Computed values

bare (111)-oriented aluminum surface, ordered monolayer of the phosphonic acid C6H7O3P (R-PO(OH)2 → RPO3* + H2, R = phenyl), 4.15 molecules/nm², 2 per cell by BEEF-vdW on rev-vdW-DF2 geometries (remark: not checked against measurements) → work function of the unfunctionalized surface 4.27 eV